{"compound": "orthorhombic intermetallic Y2CoRhZn", "space_group": "#44", "method": "r²SCAN", "remark": "metallic, and in good metals electrons carry most of the heat", "bulk over shear modulus": 2.82, "longitudinal sound speed [km/s]": 4.47, "transverse sound speed [km/s]": 2.20, "mean sound speed [km/s]": 2.47, "Debye temperature [K]": 274, "minimum lattice thermal conductivity [W/(m K)]": 0.69}
{"compound": "triclinic mercury molybdenum chloride (HgMoCl5)", "space_group": "#2", "method": "r2SCAN+U+rVV10 shifted to the HSE06 gap", "refractive index at 589 nm (at 39° from c)": 1.93, "refractive index at 589 nm (at 36° from b)": 1.96, "refractive index at 589 nm (at 24° from a)": 2.22}
{"compound": "InSiPo", "space_group": "R-3m", "method": "r2SCAN+rVV10", "calculated band gap [eV]": 0.2}
{"compound": "tetragonal intermetallic VNi4Pt3", "space_group": "#139", "method": "r²SCAN", "absorption of a small sphere in water (400 to 700 nm) [μm²/μm³]": 10, "absorption of a small sphere in water (700 to 1350 nm) [μm²/μm³]": 2.6}